Computed values

ScHfFe4 in F-43m / r2SCAN + SOC / μ_orb of Sc (spins ∥ a): -0.005 Bohr magnetons / μ_orb of Hf (spins ∥ a): -0.038 Bohr magnetons / μ_orb of Fe (spins ∥ a): 0.040 Bohr magnetons
Mg₅Pd₂ intermetallic in P6₃/mmc, no. 194 / DFT (r2SCAN) / B0: 67 GPa
Ti5S2 in C2/c / DFT (r2SCAN) / interband contribution to ε2 at 3 eV: 14 / interband contribution to ε2 at 5 eV: 6.7
Rb2Mg3Cl8 in C2/m / r2SCAN+rVV10 / Bader partial charge averaged over Rb sites: 0.87 e / Bader partial charge averaged over Mg sites: 1.74 e / Bader partial charge averaged over Cl sites: -0.87 e
RbYSe₂O₈ in P3̄, no. 147 / DFT (r2SCAN) / average volume per atom: 18 Å³ per atom
Cs₃NaPu₂I₉ (cesium sodium plutonium iodide) in C2/m, no. 12 / r2SCAN+U / Pu spin moment magnitude (with SOC): 5.13 Bohr magnetons / total spin moment (SOC included): 10.73 μB per formula unit
YFe₄Ga₈ intermetallic in I4/mmm, no. 139 / DFT (r2SCAN) / stiffness coefficient c11: 192 GPa / stiffness coefficient c12: 84.1 GPa / stiffness coefficient c13: 52.2 GPa / stiffness coefficient c33: 203 GPa / stiffness coefficient c44: 52.7 GPa / stiffness coefficient c66: 56.3 GPa
ScNb₃In₂C₂ (scandium niobium indium carbide) in P3m1, no. 156 / DFT (r2SCAN) / plasma frequency: 2.09 eV / RMS Fermi velocity: 3.33 ×10⁵ m/s / resistivity–mean free path product (ρλ): 41.2 ×10⁻¹⁶ Ω m² / minimum unscreened plasma frequency: 0.95 eV / maximum plasma energy ħω_p: 2.47 eV / ρλ along the most favorable axis: 30.1 ×10⁻¹⁶ Ω m²